First-principles data

Pb2TeO5 in C2/c was studied in Boltzmann equation in r²SCAN, where its share of the lattice thermal conductivity that is tunnelling between modes at 300 K by the Boltzmann equation in r2SCAN equals 26.28 %, its ratio of the best direction's lattice thermal conductivity to the worst's at 300 K by the Boltzmann equation in r2SCAN equals 1.84, its lattice thermal conductivity in r2SCAN at 300 K in the worst direction equals 1.03 W/(m K), its mean width of the phonons, as a share of their frequency, at 300 K by the Boltzmann equation in r2SCAN equals 5.11 % and its mean lattice thermal conductivity at 300 K by the Boltzmann equation in r2SCAN equals 1.39 W/(m K).